compound	space group	case	theory	remark	magnetic moment [μB per atom]	experimental value
Ni3Pt	P63/mmc	-	DFT (PBEsol)	-	0.60	Ni0.75Pt0.25 (alloy): saturation moment per atom 0.44 μB
K2BaIrO4	I-4m2	(001) biaxial strain, ε = +2%	optB88-vdW	-	0.00	-
Ta3Ir4Co	P4/mmm	cell parameters taken from Ta3Ir4Al	DFT (r2SCAN)	-	0.36	-
VCo3	I4/mmm	cell parameters taken from VPd3	DFT (r2SCAN)	doubtful	0.77	-
OsCl4	Cmmm	+2% biaxial strain in the (001) plane	DFT (LDA)	-	0.00	-
Ni3Co3Ga2	Pmmm	-	TASK	-	0.70	-
VO (vanadium monoxide)	P-62m	cell parameters taken from TiO	DFT (PBEsol)	-	0.48	-
Pd3Ni13	P-6m2	at 2.5 GPa	SOGGA	-	0.56	-